According to vdW-DF2, monoclinic YHSe$_2$ (No. 11) has a hole mass (harmonic mean over directions) of 0.661 m_e.
According to PBEsol, Mg2Zn4SSe2Te3 (Pm) (remark: doubtful) has a hole mass (harmonic mean over directions) of 0.270 m_e.
According to AM05, CsRbLu2O4 (P-6m2) has a hole mass (harmonic mean over directions) of 1.544 m_e.
At the r2SCAN level, hexagonal LiClF$_2$ (No. 194) shows a hole mass (harmonic mean over directions) of 1.401 m_e.
At the r2SCAN level, monoclinic Ba$_2$SiF$_8$ (No. 12) (remark: doubtful) shows a hole mass (harmonic mean over directions) of 2.749 m_e.
According to HLE17, trigonal SrSnTeO$_6$ (No. 149) has a hole mass (harmonic mean over directions) of 5.154 m_e.
At the PBEsol level, tetragonal MgK$_2$ZnH$_2$F$_4$ (No. 139) shows a hole mass (harmonic mean over directions) of 3.515 m_e, a shear modulus (Hill average) of 28.11 GPa, a Young's modulus (Hill average) of 68.96 GPa, a highest zone-centre vibration of the computed cell of 1746 cm⁻¹, a Poisson's ratio (Hill average) of 0.227 and a longitudinal speed of sound in a polycrystal of 5.047 km/s.
According to r2SCAN, monoclinic Ga$_4$AlP$_2$BiSb$_2$ (No. 8) has a hole mass (harmonic mean over directions) of 0.091 m_e, a highest zone-centre vibration of the computed cell of 405.8 cm⁻¹ and an energy of mixing from Ga4AlP2Sb3 and Ga4AlP2Bi3 in the Cm structure of 3.819 meV/atom.
At the r2SCAN level, rhombohedral CsRhSe$_2$ (No. 160) shows a hole mass (harmonic mean over directions) of 1.175 m_e.
At the LDA level, monoclinic Cs$_2$Pb$_2$Br$_3$Cl$_3$ (No. 8) (remark: doubtful: it relaxed to a cell whose proportions differ from the given one's by over 8%) shows a hole mass (harmonic mean over directions) of 0.527 m_e, a shear modulus (Hill average) of 9.39 GPa, a Young's modulus (Hill average) of 25.02 GPa, a highest zone-centre vibration of the computed cell of 197.3 cm⁻¹, an energy of mixing from CsPbBr3 and CsPbCl3 in the Cmcm structure of 3.400 meV/atom and a Poisson's ratio (Hill average) of 0.332.
At the TASK level, hexagonal KLiTe (No. 187) shows a hole mass (harmonic mean over directions) of 0.848 m_e.
At the BEEF-vdW level, Cd6ZnTe7 (R3m) shows a hole mass (harmonic mean over directions) of 0.167 m_e.
According to mBEEF, cubic NaLi$_2$P (No. 225) has a hole mass (harmonic mean over directions) of 0.423 m_e.
According to rMS-RPBEl, KBaSeCl (P4/mmm) (remark: doubtful) has a hole mass (harmonic mean over directions) of 0.599 m_e.
According to r2SCAN, Ba4Tl3InBi3As (Cm) has a hole mass (harmonic mean over directions) of 0.486 m_e, a shear modulus (Hill average) of 15.65 GPa, a Young's modulus (Hill average) of 39.76 GPa, a highest zone-centre vibration of the computed cell of 131.6 cm⁻¹, an energy of mixing from Ba4Tl3InAs4 and Ba4Tl3InBi4 in the Cm structure of 10.48 meV/atom and a Poisson's ratio (Hill average) of 0.270.
At the PBEsol level, Ir4Sb4TeSe3 (R3) shows a hole mass (harmonic mean over directions) of 0.350 m_e, a shear modulus (Hill average) of 85.16 GPa, a Young's modulus (Hill average) of 213.9 GPa, an elastic constant C11 of 259.8 GPa and an elastic constant C12 of 92.12 GPa.
At the PBEsol level, rhombohedral AuSnAs (No. 160) shows a hole mass (harmonic mean over directions) of 0.221 m_e, a shear modulus (Hill average) of 17.54 GPa, a Young's modulus (Hill average) of 46.98 GPa, an elastic constant C11 of 59.28 GPa and an elastic constant C12 of 18.65 GPa.
According to PBEsol, rhombohedral CsBaF$_3$ (No. 161) (remark: doubtful) has a hole mass (harmonic mean over directions) of 2.175 m_e.
According to r2SCAN, trigonal LiIrTe$_2$ (No. 164) has a hole mass (harmonic mean over directions) of 0.335 m_e.
According to PBEsol, GaAl7P8 (P3m1) has a hole mass (harmonic mean over directions) of 0.408 m_e, a shear modulus (Hill average) of 44.83 GPa, a Young's modulus (Hill average) of 114.7 GPa, an elastic constant C11 of 152.9 GPa and an elastic constant C12 of 60.27 GPa.
According to HSE06, monoclinic ZnHg$_3$S$_2$Se$_2$ (No. 5) has a hole mass (harmonic mean over directions) of 0.150 m_e and an energy of mixing from Hg2SSe and Zn2SSe in the I-42d structure of 4.184 meV/atom.
At the r2SCAN level, Ga2AlP2Sb (Imm2) (remark: doubtful) shows a hole mass (harmonic mean over directions) of 0.216 m_e.
At the r2SCAN level, Be3Hg2SSe4 (R3m) (remark: doubtful: the gap is so narrow that the bands may be inverted) shows a hole mass (harmonic mean over directions) of 0.189 m_e.
At the r2SCAN+D3(BJ) level, AgCuO10Te4 (P-1, No. 2) shows a hole mass (harmonic mean over directions) of 1.522 m_e, a shear modulus (Hill average) of 25.31 GPa, a Young's modulus (Hill average) of 63.91 GPa, a largest spin moment on one atom of 0.642 μB and a Poisson's ratio (Hill average) of 0.262.
At the r2SCAN level, orthorhombic BiNbO$_4$ (No. 36) shows a hole mass (harmonic mean over directions) of 1.502 m_e.
According to r2SCAN, tetragonal HfThSi$_2$O$_8$ (No. 119) has a hole mass (harmonic mean over directions) of 1.228 m_e, a shear modulus (Hill average) of 80.84 GPa, a Young's modulus (Hill average) of 213.9 GPa, a highest zone-centre vibration of the computed cell of 1016 cm⁻¹, an energy of mixing from ThSiO4 and HfSiO4 in the I41/amd structure of 73.04 meV/atom and a Poisson's ratio (Hill average) of 0.323.
According to BEEF-vdW, tetragonal HfZrGe$_2$O$_8$ (No. 82) (remark: doubtful) has a hole mass (harmonic mean over directions) of 1.578 m_e.
At the r2SCAN level, orthorhombic BaLaCuS$_2$Se (No. 63) shows a hole mass (harmonic mean over directions) of 0.793 m_e.
According to r2SCAN, cubic Mg$_4$SeO$_3$ (No. 221) has a hole mass (harmonic mean over directions) of 0.686 m_e.
According to TM, AcAgOS (P4/nmm) has a hole mass (harmonic mean over directions) of 0.519 m_e.
At the r2SCAN+D3(BJ) level, monoclinic Bi$_2$TaNbO$_8$ (No. 5) shows a hole mass (harmonic mean over directions) of 0.705 m_e and a highest zone-centre vibration of the computed cell of 767.1 cm⁻¹.
At the r2SCAN+D3(BJ)-ATM level, SrYAgSe3 (Cmcm) shows a hole mass (harmonic mean over directions) of 0.473 m_e.